{"formula": "NiBiTe", "sg": "Pmn21", "xc": "r2SCAN+rVV10", "DOS near E_F (about ±0.2 eV) [states/eV per atom]": 0.580}
{"formula": "ZnAl3Ca", "sg": "I4mm", "xc": "SevenNet-0 (machine-learned potential)", "c44 [GPa]": 21.83, "Poisson's ratio (Voigt–Reuss–Hill average)": 0.355, "aggregate compressional wave velocity V_P [km s⁻¹]": 5.241, "v_t (polycrystal) [km s⁻¹]": 2.481, "Debye temperature from elastic constants [K]": 304.7}
{"formula": "ordered PbSnS0.5Se1.5", "sg": "Pmm2", "case": "uniaxial [010] strain of +1.5%", "xc": "PET-OMat-S (machine-learned potential)", "wavenumber of the lowest-lying optical phonon at the Brillouin zone centre (negative if imaginary) [cm^-1]": -97.85}
{"formula": "V2Al3Zn3", "sg": "C222", "xc": "GGA-PBEsol", "mean atomic volume [Å³/atom]": 14}
{"formula": "As4S7", "sg": "P-1", "xc": "HSE06+D3(BJ)", "calculated E_g^dir [eV]": 0.872}
{"formula": "TaWAl2", "sg": "Pm", "xc": "EAM (force field)", "remark": "doubtful: it relaxed to a cell whose proportions differ from the given one's by over 8%; without LO-TO splitting", "top zone-centre optical mode [cm^-1]": 281}
{"formula": "Pt2TiS3Se3", "sg": "P3m1", "xc": "optB86b-vdW", "formation energy per atom [eV atom⁻¹]": -0.7}
{"formula": "calcium tin oxide", "sg": "R-3", "case": "uniaxial [11-20] strain of -1%", "xc": "rigid-ion Morse (force field)", "remark": "without LO-TO splitting", "top zone-centre optical mode [cm^-1]": 738}